gamma-MoC (P-6m2), Ga substituting for Mo, 1 in 18
functional: SOGGA
ΔE<sub>sub</sub>: 4.24 eV

ScTaFe4 (F-43m), Nb substituting for Ta, 1 in 4
functional: AM05
remark: doubtful: it includes the strain energy of another functional's geometry
ΔE<sub>sub</sub>: 0.15 eV

CrB-type ScSi (Cmcm), Pb-on-Sc substitution (Pb<sub>Sc</sub>), on 1 of 14 sublattice sites
functional: MACE-MPA-0 (machine-learned potential)
ΔE<sub>sub</sub>: 3.35 eV

Sc2Al3N5 (Imm2), P substituting for N (next to 4 Al), 1 in 25
functional: r²SCAN
ΔE<sub>sub</sub>: 2.90 eV

GaB2P2Sb (P3m1), As substituting for P (next to 3 B and 1 Ga), 1 in 8
functional: r²SCAN
ΔE<sub>sub</sub>: 0.01 eV

Fe<sub>2</sub>B (iron boride) (I4/mcm), Ti-on-Fe substitution (Ti<sub>Fe</sub>), on 1 of 16 sublattice sites
functional: PET-OMat-S (machine-learned potential)
ΔE<sub>sub</sub>: -0.59 eV

intermetallic YAu<sub>2</sub>Ga<sub>2</sub> (I4/mmm), Al-on-Ga substitution (Al<sub>Ga</sub>), on 1 of 10 sublattice sites
functional: r²SCAN+D3(BJ)+SOC
remark: doubtful: it includes the strain energy of another functional's geometry
ΔE<sub>sub</sub>: -0.33 eV

MgHg2Zn2Te5 (R3m), Sb substituting for Hg (site 1 of 2), 1 in 8
functional: GGA-PBEsol
ΔE<sub>sub</sub>: 1.72 eV

Sn<sub>2</sub>SSe<sub>2</sub>Te (C2/m), Cl-on-Te substitution (Cl<sub>Te</sub>), on 1 of 4 sublattice sites
functional: GGA-PBEsol
ΔE<sub>sub</sub>: -1.33 eV

β-AlAgO<sub>2</sub>, Na-on-Ag substitution (Na<sub>Ag</sub>), on 1 of 8 sublattice sites
functional: r²SCAN+SOC
ΔE<sub>sub</sub>: -2.86 eV

CrSnS<sub>2</sub> (chromium tin sulfide) (P-1), N-on-S substitution (N<sub>S</sub>), on 1 of 16 sublattice sites
functional: r²SCAN
remark: doubtful: it includes the strain energy of another functional's geometry
ΔE<sub>sub</sub>: 4.48 eV

Ag<sub>3</sub>NO<sub>3</sub>Se (R3c), As-on-N substitution (As<sub>N</sub>), on 1 of 4 sublattice sites
functional: DFT-LDA
remark: doubtful: it includes the strain energy of another functional's geometry
ΔE<sub>sub</sub>: -0.67 eV

SnPtO<sub>4</sub> (tin platinum oxide) (P2/m), vanadium-on-Sn substitution, on 1 of 4 sublattice sites
functional: r²SCAN+rVV10
ΔE<sub>sub</sub>: -2.29 eV

In2Al3P5 (I-4m2), S substituting for P (next to 4 In), 1 in 25
functional: vdW-DF3-opt2
ΔE<sub>sub</sub>: 0.07 eV

ZrS<sub>3</sub> (zirconium sulfide) (P2<sub>1</sub>/m), Ge-on-S substitution (Ge<sub>S</sub>) (site 2 of 3), on 1 of 24 sublattice sites
functional: MS-PBEl
remark: doubtful: it includes the strain energy of another functional's geometry
ΔE<sub>sub</sub>: 2.34 eV

intermetallic Mg<sub>3</sub>Zn<sub>2</sub> (C2/m), Al-on-Zn substitution (Al<sub>Zn</sub>), on 1 of 12 sublattice sites
functional: PET-MAD-S 1.6 (machine-learned potential)
ΔE<sub>sub</sub>: 0.33 eV